DFT results

Crystal; Symmetry; Case; Theory; Remark; Result
trigonal Pd2AgGa2; No. 164; -; DFT-r2SCAN; -; "density 8.992 g/cm³; mean distance to the nearest neighbour 2.530 Å; lattice constant a 4.398 Å; lattice constant c 5.072 Å; mean distance from the Pd site to its 8 nearest neighbours 2.636 Å"
hexagonal InSH; No. 187; -; WC; -; "density of states within about 0.2 eV of the Fermi level 0.313 states/eV per atom; mean Fermi velocity 5.402 10⁵ m/s"
orthorhombic Hf3NbTa4Ge4; No. 38; -; MACE-MPA-0 (machine-learned potential); -; volume 18.2 Å³/atom
tetragonal AgZnVS4; No. 82; -; DFT-r2SCAN; -; energy of formation -0.70 eV/atom
tetragonal TaNbMoRh; No. 99; -; DFT-PBEsol; -; energy of formation -0.29 eV/atom
orthorhombic VMoSi2; No. 25; -; DFT-r2SCAN; -; "density of states within about 0.2 eV of the Fermi level 0.552 states/eV per atom; mean Fermi velocity 3.891 10⁵ m/s; Drude plasma energy (mean over directions) 4.470 eV; resistivity times mean free path, ρλ (mean over directions) 11.32 10⁻¹⁶ Ω m²"
RbRhS2; R3m; -; DFT-PBEsol; -; lowest optical phonon at the zone centre (negative if imaginary) 83.23 cm⁻¹
orthorhombic Au3SF2; No. 71; +0.8% uniaxial deformation along [100]; r2SCAN+D3(BJ); -; "density of states within about 0.2 eV of the Fermi level 0.220 states/eV per atom; energy relative to the unstrained cell 0.210 meV/atom; uniaxial stress, positive in tension 0.520 GPa"
rhombohedral ScIn3Te6; No. 146; -; WC; doubtful: it includes the strain energy of another functional's geometry; energy of formation -0.43 eV/atom
tetragonal Ga2N; No. 141; -; DFT-HSE06; -; density of states within about 0.2 eV of the Fermi level 0.449 states/eV per atom
InAl4Sb5; I-4; -; DFT (LDA); -; volume 29.7 Å³/atom
chalcopyrite CuGaTe2; -; +2% uniaxial deformation along [100]; DFT-PBEsol; without LO-TO splitting; top optical phonon 204 cm-1
tetragonal Ga4As3Sb; No. 121; -; PBEsol+D3(BJ); -; energy of formation -0.21 eV/atom
TiHf4AlC2; P-6m2; -; r2SCAN+SOC; -; density of states within about 0.2 eV of the Fermi level 0.363 states/eV per atom
orthorhombic WSi3O8; No. 71; -; DFT-HSE06; -; energy of formation -2.34 eV/atom
rhombohedral Zr2N; No. 166; -; BLYP; -; "density of states within about 0.2 eV of the Fermi level 0.777 states/eV per atom; mean Fermi velocity 3.602 10⁵ m/s"